Calculations on V_O near the orthorhombic Hf₀.₅Zr₀.₅O₂(100)/amorphous SiO₂ interface (1.8 Å into the orthorhombic Hf0.5Zr0.5O2 from interface 2, at a site bonded to 1 Hf + 2 Zr) with HISS (remark: one site in one model; not converged with the cell's size; the same calculation in HSE06 missed its lab check) yield a (+2/+1) charge transition level above the VBM of orthorhombic Hf₀.₅Zr₀.₅O₂ of 4.42 eV.